1. monoclinic TmTaO4 (thulium tantalate) (space group P2/c, monoclinic): r2SCAN rms atomic displacement of thulium per Cartesian direction at 0 K 0.029 Å, rms atomic displacement of tantalum per Cartesian direction at 0 K 0.026 Å, rms atomic displacement of oxygen per Cartesian direction at 0 K 0.053 Å
2. Mn2SiS4 olivine: r2SCAN rms atomic displacement of manganese per Cartesian direction at 0 K 0.052 Å, rms atomic displacement of silicon per Cartesian direction at 0 K 0.048 Å, rms atomic displacement of sulfur per Cartesian direction at 0 K 0.052 Å
3. monoclinic indium monoselenide (space group C2/m, monoclinic): r2SCAN+rVV10 rms atomic displacement of indium per Cartesian direction at 0 K 0.044 Å, rms atomic displacement of selenium per Cartesian direction at 0 K 0.045 Å
4. monoclinic Mn3(AsO4)2 (manganese(II) arsenate) (space group P21/c, monoclinic): r2SCAN+U rms atomic displacement of manganese per Cartesian direction at 0 K 0.048 Å, rms atomic displacement of arsenic per Cartesian direction at 0 K 0.036 Å, rms atomic displacement of oxygen per Cartesian direction at 0 K 0.061 Å
5. SrCuO2(O2) (space group P-1): r2SCAN rms atomic displacement of strontium per Cartesian direction at 0 K 0.042 Å, rms atomic displacement of copper per Cartesian direction at 0 K 0.041 Å, rms atomic displacement of oxygen per Cartesian direction at 0 K 0.063 Å
6. monoclinic SnCrSe3 (space group P21/m, monoclinic): r2SCAN+rVV10 rms atomic displacement of chromium per Cartesian direction at 0 K 0.043 Å, rms atomic displacement of tin per Cartesian direction at 0 K 0.041 Å, rms atomic displacement of selenium per Cartesian direction at 0 K 0.043 Å
7. monoclinic Rh2CrTe4 (space group C2/m, monoclinic): r2SCAN rms atomic displacement of chromium per Cartesian direction at 0 K 0.047 Å, rms atomic displacement of rhodium per Cartesian direction at 0 K 0.036 Å, rms atomic displacement of tellurium per Cartesian direction at 0 K 0.036 Å
8. Na5Sn2 (space group R-3m): r2SCAN rms atomic displacement of sodium per Cartesian direction at 0 K 0.085 Å, rms atomic displacement of tin per Cartesian direction at 0 K 0.049 Å